We ran r2SCAN meta-GGA on TaSiCSn (Pmm2) (on the lattice of PbSiCSn) (remark: doubtful) and found that its density of states N(E) averaged over approximately E_F ± 0.2 eV is 0.807 states/eV per atom.
We ran r2SCAN meta-GGA on NiPd3Te6 (R3m, rhombohedral) and found that its calculated bandgap energy is 0.0 eV.
When CBr3F (Pnma) is calculated with r2SCAN+D3(BJ), the lowest optical phonon frequency at Γ (imaginary shown as negative) is 13.95 cm^-1.
When TiTa2W8 (C2/m, monoclinic) is calculated with EAM (force field), the lowest optical phonon frequency at Γ (imaginary shown as negative) is 95.43 cm^-1.
When RuCo2Ni2Si10 (R3m, rhombohedral) (-1.2% biaxial strain in the (0001) plane) is calculated with MACE-MPA-0 (machine-learned potential), the cell volume per atom is 13 Å³ per atom.
When wolframite-type InVO4 (P2/c) (+1% biaxial strain in the (100) plane) is calculated with optB88-vdW, the electron effective mass is 2.30 m₀.
We ran DFT (PBEsol) on Co2Pd3Mn4 (C2/m, monoclinic) and found that its avg. NN distance at the Mn site (12 neighbors) is 2.638 Å.
When alpha-Ga4GeO8 (+3% uniaxial strain along [010]) is calculated with HSE06 hybrid DFT, the calculated minimum direct band gap is 4.045 eV.